DFT results

amorphous phase of InGaZnO4 (270 K/ps quench), In atom (bonded to 5 O; to 6 O without the defect; 2.36 Å from the defect) at an O vacancy (charge 0; the missing O was bonded to 1 In, 1 Ga and 1 Zn; nearest metals Zn at 1.3 Å, Ga at 2.0 Å, In at 2.4 Å, Ga at 3.2 Å and Ga at 3.5 Å) / DFT (r2SCAN) (remark: such values missed their lab check, which had only other elements; a learned potential made the glass) / quadrupole coupling C_Q of ¹¹⁵In 214 MHz / field-gradient asymmetry η 0.24